CoAgGa2 (Amm2)
functional: r2SCAN meta-GGA
N(E) within ~0.2 eV of EF: 0.445 states/eV per atom
Fermi-surface average of vF: 5.692 10⁵ m/s

TiPtAl2 (Pmn21)
functional: DFT (PBEsol)
N(E) within ~0.2 eV of EF: 0.672 states/eV per atom

TaWSe4 (P-6m2)
functional: r2SCAN meta-GGA
N(E) within ~0.2 eV of EF: 0.409 states/eV per atom

Al4P3 (R-3m), on the lattice of Sn4P3
functional: rev-vdW-DF2
remark: doubtful
N(E) within ~0.2 eV of EF: 0.389 states/eV per atom